crystal, method, remark, electronic reaction energy [eV], reaction free energy with each gas at 1 bar (200 °C) [eV], reaction free energy with each gas at 1 bar (300 °C) [eV], reaction free energy with each gas at 1 bar (400 °C) [eV]
molybdenum growth reaction MoCl5(gas) + 5/8 Si2H6(gas) → Mo(solid) + 5/4 SiCl4(gas) + 15/8 H2(gas), optB88-vdW//rev-vdW-DF2, "this method missed its lab check, putting depositions too far uphill", -3.13, -3.77, -3.89, -4.01
the reaction WBr5(g) + 5/2 HCOOH(g) → W(s) + 5/2 CO2(g) + 5 HBr(g), r²SCAN+rVV10//rev-vdW-DF2, "this method missed its lab check, putting depositions too far uphill", 1.17, -1.73, -2.22, -2.71